Simulation summary

Calculations on NbP in Cmcm with r²SCAN yield a V/N of 15.5 Å³/atom. With PBE, we obtain for SrMg2N2 in No. 164 (-0.8% biaxial strain in the (0001) plane) (remark: doubtful: the cell isn't fully relaxed) a conduction-band effective mass of 0.17 m_0.